## Pt₇Cu [Fm3̄m], uniaxial ε_[111] = +2%, ε_⊥ = 0
GFN1-xTB (tight binding) results
energy relative to the unstrained cell: 4.642 meV/atom
uniaxial stress, positive in tension: 3.426 GPa

## LaYO₂Te [I4mm], (001) in-plane biaxial strain of -0.8%
GGA-PBEsol results
mean electron effective mass: 5.02 m_e

## MnRhAsO [Pmmn], ↑↑↓↓ spin order
GGA-PBEsol results
mean distance to the nearest neighbour: 2.205 Å

## MnCu₄Zn₅ [P4/mmm]
PET-OMat-S (machine-learned potential) results
bulk modulus: 108 GPa

## ordered Cd₀.₄Zn₀.₆Se [I4̄m2]
SG4 results
calculated smallest direct gap: 0.799 eV

## Ca₂TaO₃ [Immm], P = 4 GPa
HSE results
calculated band gap: 0.00 eV

## LiTiIrSn [F4̄3m], fixed LiHfIrSn cell
HSE results
calculated band gap: 1.70 eV

## CoNiCuAl [P4mm]
GGA-PBEsol results
calculated band gap: 0.00 eV